Calculated properties

SevenNet-0 (machine-learned potential) run on Rh2CoAl3 (space group No. 65) finished: E_f = -0.94 eV/atom
MS1 run on TiFe2Cd (space group P4/mmm) (remark: doubtful) finished: E_f = -0.01 eV/atom
PBEsol run on Ag6O2ClBr (space group No. 65) finished: E_f = -0.11 eV/atom
optPBE-vdW run on TiPtSi (space group P-62m) finished: E_f = -0.90 eV/atom
TM run on YNiLi (space group No. 51) finished: E_f = -0.13 eV/atom
r2SCAN run on ZrNiGe4 (space group No. 123) finished: E_f = -0.24 eV/atom
HSE06 run on IrPt4Ni3 (space group No. 139) finished: E_f = -0.22 eV/atom
HSE06+D3(BJ) run on TaPt2S3Se3 (space group No. 8) (remark: doubtful: it includes the strain energy of another functional's geometry) finished: E_f = -0.58 eV/atom